Calculated properties

- GeS2 in P42/nmc: TASK onset of strong absorption (10 per μm) 4.303 eV, reflectance at 589 nm 17.30 %, refractive index at 589 nm 2.425, extinction coefficient at 589 nm 0.000, refractive index at 193 nm 2.815, extinction coefficient at 193 nm 2.050 [observed: GeS2 (amorphous): refractive index 2.1635 (at 532 nm)]
- NiIn2 in I4/mcm: HSE06 density of states within about 0.4 eV of the Fermi level 0.316 states/eV per atom
- Na2O3Si in Cmc21: SOGGA mean electron mass 0.46 electron masses
- VW3 in Immm: AM05 density of states within about 0.4 eV of the Fermi level 0.463 states/eV per atom
- Co2MnMoNi4 in P4/mmm, superlattice, 2/2 stacking: PBEsol volume 11 Å³ per atom
- Nb3Ru in Cmcm: PBEsol energy of formation -0.2 eV per atom
- MgAsP in C222, 2 + 2 superlattice: SG4 energy of formation -0.3 eV per atom
- BiSbSc2 in P3m1, superlattice, 2/2 stacking: r2SCAN density 6.561 g/cm³, mean distance to the nearest neighbour 2.972 Å, lattice constant a 4.209 Å, lattice constant c 13.88 Å, mean distance from Sb to its 6 nearest neighbours 2.964 Å, mean distance from Bi to its 6 nearest neighbours 3.008 Å